First-principles data

V_Al near the Al$_{0.25}$Ga$_{0.75}$N/GaN(0001) interface, with the Al$_{0.25}$Ga$_{0.75}$N pseudomorphic, GaN (000$\bar{1}$) N-face against Al$_{0.25}$Ga$_{0.75}$N, interface 2, 1.0 Å into Al$_{0.25}$Ga$_{0.75}$N, site bonded to 4 N by DFT-HSE06 (remark: one site in one model; this method missed its lab check) → vertical charge transition level above the GaN VBM (charge 0 → -1) 1.94 eV, lattice relaxation energy following the vertical 0 → -1 transition 0.56 eV, vertical charge transition level above the GaN VBM (charge -1 → 0) 0.90 eV, lattice relaxation energy following the vertical -1 → 0 transition 0.48 eV, ΔQ between the relaxed geometries of charge states 0 and -1 1.8 amu^½ Å